Calculations on a freestanding 0.63 nm (110) film of TaC (space group Fm-3m, cubic) (4-atomic-layer-thick film) with r²SCAN yield an optimized spacing between layers 1 and 2, counted from the top surface of 1.417 angstrom, an optimized spacing between layers 2 and 3, counted from the top surface of 1.709 angstrom and an optimized spacing between layers 3 and 4, counted from the top surface of 1.417 angstrom.
With r²SCAN, we obtain for a freestanding 1.94 nm (001) film of Al3Zr (space group I4/mmm, tetragonal) (D0₂₃, 13 atomic layers, symmetric Al termination, cleaved 2.14 Å above the next Al–Zr plane) an optimized spacing between layers 1 and 2, counted from the top surface of 2.087 angstrom, an optimized spacing between layers 2 and 3, counted from the top surface of 0.056 angstrom and an optimized spacing between layers 3 and 4, counted from the top surface of 2.058 angstrom.